Simulation summary

When a neutral strontium self-interstitial in trigonal CuF₆NaSr in #149 (27-atom cell) is calculated with r2SCAN+rVV10, the total spin magnetic moment of the cell is 4 μB and the maximum atom-resolved spin moment is 1.230 μB. When a neutral B vacancy in ScIr2NiB in P4/mmm (30-atom cell, from the pure elements) is calculated with r²SCAN, the defect formation energy is 0.55 eV.